Computed values

With RPBE//rev-vdW-DF2, we obtain for PH2(ads) → PH(ads) + H(ads) on CoSi(100) with mixed Co/Si termination an activation energy from the adsorbed reactant of 0.32 eV.

With optB88-vdW//rev-vdW-DF2, we obtain for the reaction Al(dmap)I* → AlI* + dmap* on Al-terminated θ-CuAl2(001) (dmap: 1-dimethylamino-2-propoxide) (remark: the same calculation in rev-vdW-DF2 missed its lab check; DFT didn't follow the whole path) an activation energy from the adsorbed reactant of 1.23 eV.

With RPBE//rev-vdW-DF2, we obtain for the reaction Mo((CH3)3CN)2(NH3)* → Mo((CH3)3CN)(NH3)* + (CH3)3CN* on Mo/N-terminated β-Mo2N(001) (remark: the program warned about an electronic state) an activation energy from the adsorbed reactant of 1.59 eV.

With optB88-vdW//rev-vdW-DF2, we obtain for WOCl2(ads) → WCl2(ads) + O(ads) on Si-terminated tetragonal WSi2(112) (remark: the same calculation in rev-vdW-DF2 missed its lab check) an activation energy from the adsorbed reactant of 0.60 eV.

With RPBE//rev-vdW-DF2, we obtain for CCHC(C)CHO(a) → CCHC(C)CO(a) + H(a) on the Ru(10-11) facet an activation energy from the adsorbed reactant of 0.93 eV.

With optB88-vdW//rev-vdW-DF2, we obtain for IrF2(a) → IrF(a) + F(a) on the Ir(111) facet (remark: the same calculation in rev-vdW-DF2 missed its lab check) an activation energy from the adsorbed reactant of 0.13 eV.

With optB88-vdW//rev-vdW-DF2, we obtain for TiBr3(ads) → TiBr2(ads) + Br(ads) on TiN(100) with mixed N/Ti termination (remark: the same calculation in rev-vdW-DF2 missed its lab check) an activation energy from the adsorbed reactant of 0.69 eV.

With RPBE//rev-vdW-DF2, we obtain for the reaction Ti(CH3CH(CH2)CH3)CpCl2* → Ti(CH3C(CH2)CH3)CpCl2* + H* on Al-terminated Al3Ti(110) (remark: the barrier may be too low, as DFT didn't follow the whole path; the top lies below the separated reactants or products) an activation energy from the adsorbed reactant of 0.57 eV.

With optB88-vdW//rev-vdW-DF2, we obtain for the reaction SiH3OCH(CH2N(CH3)2)(CH3)* → dmap* + SiH3* on Ni/Si-terminated NiSi(111) (dmap: 1-dimethylamino-2-propoxide) (remark: the same calculation in rev-vdW-DF2 missed its lab check; the path may rise further; it probably has a faster way to split; only an estimate, as no saddle converged) an activation energy from the adsorbed reactant of 0.59 eV and a transition-state energy relative to the gas-phase reactant of -0.64 eV.

Calculations on HCl(ads) → Cl(ads) + H(ads) on Rh(111) with 7.0 Cl atoms per nm² preadsorbed (1.01 nm² cell) with optB88-vdW//rev-vdW-DF2 (remark: the same calculation in rev-vdW-DF2 missed its lab check on clean surfaces' barriers) yield an activation energy from the adsorbed reactant of 0.44 eV and an E_TS − E(separately adsorbed products) of 0.67 eV.

With optB88-vdW//rev-vdW-DF2, we obtain for the reaction AlH(CH3CH(CH3)O)* → Al(CH3CH(CH3)O)* + H* on Al-terminated γ-TiAl(110) (remark: the same calculation in rev-vdW-DF2 missed its lab check) an activation energy from the adsorbed reactant of 0.53 eV.

With rev-vdW-DF2, we obtain for CH3CH2CH3(ads) → CH3CH2CH2(ads) + H(ads) on Al3Sc(111) with mixed Al/Sc termination (remark: this method missed its lab check) an activation energy from the adsorbed reactant of 1.34 eV and a transition-state energy relative to the gas-phase reactant of 0.95 eV.